1. gaseous SiF3(OCH2CF3), name: trifluoro(2,2,2-trifluoroethoxy)silane: ωB97M-V without VV10//ωB97X-D3(BJ) (remark: not checked against measurements) static isotropic electronic polarizability α_iso 7.76 Å³
2. gaseous BiBr2, name: bismuth dibromide: ωB97M-V without VV10//ωB97X-D3(BJ) (remark: not checked against measurements) static isotropic electronic polarizability α_iso 13.6 Å³
3. gaseous AlH2Me, name: dihydrido(methyl)aluminium: ωB97M-V without VV10//ωB97X-D3(BJ) (remark: not checked against measurements) static isotropic electronic polarizability α_iso 6.48 Å³
4. gaseous Ti(NH2)2(NMe2)2, name: diamidobis(dimethylamido)titanium: ωB97M-V without VV10//ωB97X-D3(BJ) (remark: not checked against measurements) static isotropic electronic polarizability α_iso 19.6 Å³
5. gaseous SH(NEtMe), name: (ethylmethylamido)hydridosulfur: ωB97M-V without VV10//ωB97X-D3(BJ) (remark: not checked against measurements) static isotropic electronic polarizability α_iso 10.5 Å³
6. gaseous SiH3(OiPr), name: isopropoxysilane: ωB97M-V without VV10//ωB97X-D3(BJ) (remark: not checked against measurements) static isotropic electronic polarizability α_iso 10.4 Å³
7. gaseous ZnEt2(NH3), name: amminediethylzinc: ωB97M-V without VV10//ωB97X-D3(BJ) (remark: not checked against measurements) static isotropic electronic polarizability α_iso 13.6 Å³
8. gaseous IrFCl2, name: dichlorofluoroiridium: ωB97M-V without VV10//ωB97X-D3(BJ) (remark: not checked against measurements) static isotropic electronic polarizability α_iso 10.1 Å³